bare Cu(110) slab, surface Cu atom (bonded to 7 Cu, and to Si of the adsorbate; 0.1 Å above the adsorbate-free surface's top heavy atom; one of 2 alike) beside the adsorbed product of the step SiMe3(NMe2) → SiMe3* + NMe2*, coverage 0.93 per nm²
functional: RPBE ΔSCF on r2SCAN+rVV10 geometries
remark: its lab check passed, but had no case like this; the product may have lower forms
core-level Cu 2p3/2 binding energy (from the Fermi level, calibrated to one measured line): 932.61 eV
core-level Cu 2p3/2 binding-energy shift (relative to the substrate's own line): -0.20 eV